bulk antipolar orthorhombic (Pbca) HfO2; r2SCAN on r2SCAN+rVV10 geometries (remark: not checked against measurements); energy difference E − E<sub>m</sub> (m: bulk monoclinic P21/c phase) 44.1 meV per cation
bulk non-polar orthorhombic (Pbcn) ZrO2; PBEsol on r2SCAN+rVV10 geometries (remark: not checked against measurements; the Pbcn crystal isn't quite a minimum); energy difference E − E<sub>m</sub> (m: bulk monoclinic P21/c phase) 159.5 meV per cation